Computed values

[r2SCAN+rVV10] beta-Si3N4 (0001) (clean surface), surface N atom (bonded to 2 Si, and to Si of the adsorbate; 0.2 Å below the adsorbate-free surface's top heavy atom) beside reacted SiH2(NHtBu)2 (split into C8H19N2Si (on N and Si), H (on Si) and 2 × H (on N)), coverage 0.67 per nm² (remark: the surface is metastable, as it has a lower form; other products may be lower): shortest N-Si bond distance = 1.74 Å, N-Si bond length (max) = 1.77 Å, distance from surface N to the bonded Si atom of the adsorbate = 1.88 Å